Calculated properties

intermetallic Fe2Pt (I4_1/amd, #141), (1 1 4) facet / r2SCAN / E_surf: 2.1 J/m2
TiP2 (Pnma), (210) surface / r2SCAN / E_vac − EF: 4.5 eV
cubic perovskite CsCaCl3 (Pm-3m), (110) surface / r2SCAN+rVV10 / E_surf: 0.4 J/m2
intermetallic TmNiSn (Pnma, #62), (1 0 0) facet, spin polarization neglected / r2SCAN / E_surf: 1.4 J/m2
MgCuAs (P4/nmm) / r2SCAN / shear modulus: 39 GPa / Young's modulus (Y): 101 GPa
GaSe2 (P21/c) / r2SCAN+rVV10 / magnetic moment per atom: 0.0 μB/atom
tin selenide Sn3Se4 (R-3m, #166) / optB86b-vdW / enthalpy of formation: -0.4 eV atom⁻¹
GaAsSe (Pnma, #62) / HSE06 / calculated minimum direct energy gap: 1.81 eV
NH4Fe3(SO4)2(OH)6 (C2, #5) / r2SCAN+U+rVV10 / theoretical density: 2.99 g cm⁻³ / formation energy with respect to competing phases: 2 meV/atom [measured: NH4Fe3(SO4)2(OH)6 (ammoniojarosite, R-3m): density 3.028 g/cm³]
Fe3Pd13 (Amm2) / r2SCAN / atomic volume: 15 Å³ per atom
Ba2O(SeO4) (C2/m, #12) / r2SCAN / enthalpy of formation: -2.1 eV atom⁻¹
potassium indium telluride KInTe2 (I4/mcm, #140) / HSE06 / calculated minimum direct energy gap: 2.07 eV / theoretical density: 4.79 g cm⁻³ / formation energy with respect to competing phases: -64 meV/atom
LaNiSn3 (Cmmm) / r2SCAN+rVV10 / theoretical density: 7.66 g cm⁻³ / formation energy with respect to competing phases: -23 meV/atom / E_coh: 4.49 eV atom⁻¹ / N(EF): 0.30 per eV per atom
intermetallic Hf5AgSn3 (P6_3/mcm, #193), (11-22) facet / PBEsol / E_surf: 1.6 J/m2
Mn3N (P6322), (10-10) surface / r2SCAN / E_surf: 1.5 J/m2
η-trimanganese dinitride / r2SCAN / shear modulus: 93 GPa / Young's modulus (Y): 228 GPa